formula  symmetry  system  theory  result  observed
trigonal HgB$_{2}$C$_{8}$N$_{8}$  P$\bar{3}$m1  under 1.5 GPa  HSE06+D3  theoretical minimum direct band gap 6.349 eV  -
trigonal HfSn$_{3}$S$_{3}$Se$_{5}$  P3m1  (0001) plane strained biaxially by +2%, remaining dimensions unchanged  r²SCANh  theoretical minimum direct band gap 1.935 eV; median optical transition energy E$_{med}$ 5.453 eV  -
monoclinic C$_{4}$H$_{9}$PO$_{4}$Se  Pc  under 4 GPa  evGW@r²SCAN  theoretical minimum direct band gap 7.410 eV  -
orthorhombic ordered Rb$_{0.25}$K$_{0.75}$I  Cmmm  -  DSH  theoretical minimum direct band gap 6.440 eV  -
trigonal La$_{2}$CAt$_{2}$  P$\bar{3}$m1  -  HSE06+D3(BJ)  theoretical minimum direct band gap 0.973 eV  -
2H-strontium nickelate  -  -  revM06  theoretical minimum direct band gap 5.165 eV; median optical transition energy E$_{med}$ 7.724 eV  -
Zn2MoO4  C2/c  +2.4% uniaxial strain along [010], other dimensions held  HSE  theoretical minimum direct band gap 1.203 eV  -
monoclinic Ga$_{2}$Si$_{2}$O$_{7}$  C2/m  -  GW (G0W0@PBEsol)  theoretical minimum direct band gap 6.034 eV  -
γ-InSe  R3m  -1.2% biaxial strain in the (10-10) plane  GLLB-SC  theoretical minimum direct band gap 1.059 eV  unstrained InSe (rhombohedral, R3m): smallest direct gap 1.35 eV
triclinic C$_{11}$H$_{8}$BrN$_{3}$O  P$\bar{1}$  under 3 GPa  RS-DDH  theoretical minimum direct band gap 4.048 eV  -
cubic As$_{4}$GeS$_{8}$  F$\bar{4}$3m  -  DFT-LDA  theoretical minimum direct band gap 1.376 eV  -
Na2ZnBr4  Cmmm  -  HSE  theoretical minimum direct band gap 4.523 eV  -